Simulation summary

Sr2Cu2PdO4Cl2 (I4/mmm)
functional: r2SCAN+rVV10
E_f: -1.8 eV/atom

ordered Na₂Se₀.₇₅S₀.₂₅ (I4/mmm)
functional: r²SCAN
E_f: -1.3 eV/atom

FeSr₂H₆ (Fm3̄m)
functional: r²SCAN
magnetic moment: 0.0 μ_B/atom

Co2TiSi (Fm-3m)
functional: r²SCAN
compression modulus: 218 GPa